Simulation summary

| compound | symmetry | system | method | avg. NN distance rNN [Å] | film thickness (nucleus to nucleus) [Å] | separation of the closest pair of atoms [Å] |
|---|---|---|---|---|---|---|
| gamma-CuI | F-43m | (110) surface, 10.6 Å film | DFT-PBEsol | 2.541 | 8.773 | 2.516 |